Calculated properties

1. cyclo[C(C(C)(CH3))CHCC(CH2)CHCH]_ad → cyclo[C(C(C)(CH3))CCC(CH2)CHCH]_ad + H_ad on the (0001) surface of Ru: harmonic transition-state theory on RPBE//rev-vdW-DF2 log10 of the forward rate constant in s⁻¹ at 200 °C 8.3, log10 of the forward rate constant in s⁻¹ at 300 °C 9.2, log10 of the forward rate constant in s⁻¹ at 400 °C 9.9, log₁₀(k_−1/s⁻¹), reverse step, per site with θ = 1 for each reacting adsorbate, T = 300 °C 7.5
2. the reaction CH2CHCHCH2* → CH2CHCHCH* + H* on Mo(110): harmonic transition-state theory on optB88-vdW//rev-vdW-DF2 (remark: the same calculation in rev-vdW-DF2 missed its lab check on barriers) log10 of the forward rate constant in s⁻¹ at 200 °C 7.8, log10 of the forward rate constant in s⁻¹ at 300 °C 8.8, log10 of the forward rate constant in s⁻¹ at 400 °C 9.5, log₁₀(k_−1/s⁻¹), reverse step, per site with θ = 1 for each reacting adsorbate, T = 300 °C 4.4, log₁₀ of the surface reaction probability per collision from the gas phase at 300 °C 0.0
3. the reaction Al(CH3)2F* → Al(CH3)F* + CH3* on Al/Rh-terminated RhAl(110): harmonic transition-state theory on RPBE//rev-vdW-DF2 log10 of the forward rate constant in s⁻¹ at 200 °C 12.5, log10 of the forward rate constant in s⁻¹ at 300 °C 12.5, log10 of the forward rate constant in s⁻¹ at 400 °C 12.6, log₁₀(k_−1/s⁻¹), reverse step, per site with θ = 1 for each reacting adsorbate, T = 300 °C 10.6, log₁₀ of the surface reaction probability per collision from the gas phase at 300 °C -0.3
4. CH2CH(CH2)O* → CH2CHCH2* + O* on Ir(111): harmonic transition-state theory on r²SCAN+rVV10//rev-vdW-DF2 (remark: the same calculation in rev-vdW-DF2 missed its lab check on barriers) log10 of the forward rate constant in s⁻¹ at 200 °C 1.7, log10 of the forward rate constant in s⁻¹ at 300 °C 3.8, log10 of the forward rate constant in s⁻¹ at 400 °C 5.2, log₁₀(k_−1/s⁻¹), reverse step, per site with θ = 1 for each reacting adsorbate, T = 300 °C -1.7
5. PF3* → PF2* + F* on the Al-terminated RuAl(100) surface: harmonic transition-state theory on optB88-vdW//rev-vdW-DF2 (remark: the same calculation in rev-vdW-DF2 missed its lab check on barriers; an adsorbate has partly split; the saddle has no imaginary mode on a rigid slab) log10 of the forward rate constant in s⁻¹ at 200 °C 12.2, log10 of the forward rate constant in s⁻¹ at 300 °C 12.2, log10 of the forward rate constant in s⁻¹ at 400 °C 12.2
6. the reaction cyclo[CH2CH2CH2CH2CH2CH2CHCH]* → cyclo[CH2CH2CH2CHCH2CH2CHCH]* + H* on Cu(111): harmonic transition-state theory on optB88-vdW//rev-vdW-DF2 (remark: the same calculation in rev-vdW-DF2 missed its lab check on barriers) log10 of the forward rate constant in s⁻¹ at 200 °C -2.3, log10 of the forward rate constant in s⁻¹ at 300 °C 0.4, log10 of the forward rate constant in s⁻¹ at 400 °C 2.2, log₁₀(k_−1/s⁻¹), reverse step, per site with θ = 1 for each reacting adsorbate, T = 300 °C 9.1, log₁₀ of the surface reaction probability per collision from the gas phase at 300 °C -9.3
7. Ti(NH3)F3*-to-Ti(NH2)(HF)F2* step over the N/Ti-terminated TiN(100) facet: harmonic transition-state theory on RPBE//rev-vdW-DF2 (remark: no saddle, and the path may rise further) log10 of the forward rate constant in s⁻¹ at 200 °C -2.1, log10 of the forward rate constant in s⁻¹ at 300 °C 0.5, log10 of the forward rate constant in s⁻¹ at 400 °C 2.3, base-10 logarithm of the reverse reaction rate constant in s⁻¹ at 300 °C 12.6
8. surface reaction COOH(ads) → CO2(ads) + H(ads) on C49-TiSi2(021) with Si termination (lattice parameters a < c < b): harmonic transition-state theory on r²SCAN+rVV10//rev-vdW-DF2 (remark: the same calculation in rev-vdW-DF2 missed its lab check on barriers) log10 of the forward rate constant in s⁻¹ at 200 °C 5.6, log10 of the forward rate constant in s⁻¹ at 300 °C 6.8, log10 of the forward rate constant in s⁻¹ at 400 °C 7.6, log₁₀(k_−1/s⁻¹), reverse step, per site with θ = 1 for each reacting adsorbate, T = 300 °C 4.5
9. surface reaction MoCl2(ads) → MoCl(ads) + Cl(ads) on the Mo/N-terminated (001) plane of β-Mo2N: harmonic transition-state theory on RPBE//rev-vdW-DF2 log10 of the forward rate constant in s⁻¹ at 200 °C 5.3, log10 of the forward rate constant in s⁻¹ at 300 °C 6.6, log10 of the forward rate constant in s⁻¹ at 400 °C 7.6, log₁₀(k_−1/s⁻¹), reverse step, per site with θ = 1 for each reacting adsorbate, T = 300 °C 7.1
10. the reaction Rh(cod)(Cp)* → Rh(cyclo[CCHCHCHCH])(cod)* + H* on Rh(111) precovered with 10.2 H per nm², 1.57 nm² cell, cod: 1,5-cyclooctadiene: harmonic transition-state theory on rev-vdW-DF2 (remark: this method missed its lab check on clean surfaces' barriers; the barrier may be too high, as the path starts above the reactants' lowest state; may be too fast, as any rise to the separated fragments isn't counted) log10 of the forward rate constant in s⁻¹ at 200 °C 9.9, log10 of the forward rate constant in s⁻¹ at 300 °C 10.5, log10 of the forward rate constant in s⁻¹ at 400 °C 10.9
11. MoSi2(10-11) surface reaction CH2CHCCH* → CHCHCCH* + H* (hexagonal crystal structure, Si-terminated slab): harmonic transition-state theory on RPBE//rev-vdW-DF2 (remark: a much lower path may exist) log10 of the forward rate constant in s⁻¹ at 200 °C 0.6, log10 of the forward rate constant in s⁻¹ at 300 °C 2.8, log10 of the forward rate constant in s⁻¹ at 400 °C 4.3, log₁₀(k_−1/s⁻¹), reverse step, per site with θ = 1 for each reacting adsorbate, T = 300 °C 4.2, log₁₀ of the surface reaction probability per collision from the gas phase at 300 °C 0.0
12. reaction AlH3(N(CH3)3)* → AlH2(N(CH3)3)* + H* on Al-terminated θ-CuAl2(001) precovered with 2.2 acac per nm², 1.83 nm² cell, acac: acetylacetonate: harmonic transition-state theory on r²SCAN+rVV10//rev-vdW-DF2 (remark: the same calculation in rev-vdW-DF2 missed its lab check on clean surfaces' barriers; the surface itself rearranges; the layer rearranges into a higher form than its reference, and a lower one may exist; the layer has a lower arrangement that the search missed; the barrier may be too high, as the path starts above the reactants' lowest state; may be too fast, as any rise to the separated fragments isn't counted) log10 of the forward rate constant in s⁻¹ at 200 °C 0.8, log10 of the forward rate constant in s⁻¹ at 300 °C 2.9, log10 of the forward rate constant in s⁻¹ at 400 °C 4.5
13. SiCl2F2_ads → SiCl2F_ads + F_ads on silicon-terminated tetragonal WSi2(112): harmonic transition-state theory on optB88-vdW//rev-vdW-DF2 (remark: the same calculation in rev-vdW-DF2 missed its lab check on barriers) log10 of the forward rate constant in s⁻¹ at 200 °C 1.2, log10 of the forward rate constant in s⁻¹ at 300 °C 3.2, log10 of the forward rate constant in s⁻¹ at 400 °C 4.5, log₁₀(k_−1/s⁻¹), reverse step, per site with θ = 1 for each reacting adsorbate, T = 300 °C -7.0, log₁₀ of the surface reaction probability per collision from the gas phase at 300 °C -9.6